DFT results

| crystal | symmetry | case | method | remark | quadrupole coupling eQVzz/h of ²⁷Al [MHz] | field-gradient asymmetry η |
|---|---|---|---|---|---|---|
| wurtzite AlN | P63mc | Sc on Al's site next to a vacancy of N, charge 0, spin 1/2, about Cs symmetry, nucleus: Al with 4 N at 1.86 to 1.90 Å, 3.26 Å from the atom with the most spin, mean of 2 alike | HSE | the sign means little, as η is near 1 | 2.33 | 0.99 |